Computed values

- orthorhombic AuNSc4Sn (space group Cmcm): r²SCAN absorption of a small sphere in water (400 to 700 nm) 16 μm²/μm³, absorption of a small sphere in water (700 to 1350 nm) 5.6 μm²/μm³
- B1 yttrium phosphide: r²SCAN absorption of a small sphere in water (400 to 700 nm) 12 μm²/μm³, absorption of a small sphere in water (700 to 1350 nm) 4.1 μm²/μm³
- tetragonal La2SnZn (space group P4/mmm): r²SCAN absorption of a small sphere in water (400 to 700 nm) 18 μm²/μm³, absorption of a small sphere in water (700 to 1350 nm) 4.9 μm²/μm³
- orthorhombic MoNb5 (space group Cmmm): r²SCAN absorption of a small sphere in water (400 to 700 nm) 12 μm²/μm³, absorption of a small sphere in water (700 to 1350 nm) 4.2 μm²/μm³
- cubic Co4Mn3Ti (space group Im-3m): r²SCAN absorption of a small sphere in water (400 to 700 nm) 8.0 μm²/μm³, absorption of a small sphere in water (700 to 1350 nm) 6.4 μm²/μm³
- orthorhombic SnSr (space group Pnma): r²SCAN absorption of a small sphere in water (400 to 700 nm) 12 μm²/μm³, absorption of a small sphere in water (700 to 1350 nm) 3.7 μm²/μm³
- ZrPdPtAl (space group F-43m): r²SCAN absorption of a small sphere in water (400 to 700 nm) 18 μm²/μm³, absorption of a small sphere in water (700 to 1350 nm) 8.1 μm²/μm³
- tetragonal CaCuGa2Ni (space group I-4m2): r²SCAN absorption of a small sphere in water (400 to 700 nm) 27 μm²/μm³, absorption of a small sphere in water (700 to 1350 nm) 5.5 μm²/μm³
- cubic Al2Hf6N (space group Fm-3m): r²SCAN absorption of a small sphere in water (400 to 700 nm) 15 μm²/μm³, absorption of a small sphere in water (700 to 1350 nm) 4.8 μm²/μm³
- tetragonal InRh4VZn2 (space group P4/mmm): r²SCAN absorption of a small sphere in water (400 to 700 nm) 8.8 μm²/μm³, absorption of a small sphere in water (700 to 1350 nm) 3.4 μm²/μm³
- tetragonal As4GaLa2Pd3 (space group P-4m2): r²SCAN absorption of a small sphere in water (400 to 700 nm) 16 μm²/μm³, absorption of a small sphere in water (700 to 1350 nm) 6.4 μm²/μm³
- trigonal La3PTe2 (space group P-3m1): r2SCAN+rVV10 absorption of a small sphere in water (400 to 700 nm) 8.7 μm²/μm³, absorption of a small sphere in water (700 to 1350 nm) 23 μm²/μm³